Simulation summary

An In atom (neighbours O at 2.12, 2.13, 2.18, 2.55 and 2.57 Å; H at 1.77 Å; nearest metal Ga at 3.31 Å; 1.77 Å from the defect) at an O vacancy holding one H (charge 0; as H on metal; the missing O was bonded to 1 In, 1 Ga and 2 Zn; nearest metals Ga at 1.8 Å, Zn at 2.1 Å, In at 2.4 Å, Zn at 2.5 Å and Ga at 3.5 Å) in a-InGaZnO4 model prepared by cooling at 3 K/ps was studied in r2SCAN (remark: not checked against measurements; a learned potential made the glass; it may ionize in a larger cell; this method's Ga and In couplings were 30 to 70% too small in two measured radicals; the isotropic part lacks core polarization; this form is never the stable one in HSE06), where its ¹¹⁵In isotropic hyperfine coupling constant equals 195 MHz, its ¹¹⁵In hyperfine coupling tensor principal component (smallest in magnitude) equals 184 MHz, its ¹¹⁵In HFCC (intermediate-magnitude principal component) equals 186 MHz and its ¹¹⁵In hyperfine interaction along the principal axis of strongest coupling equals 216 MHz.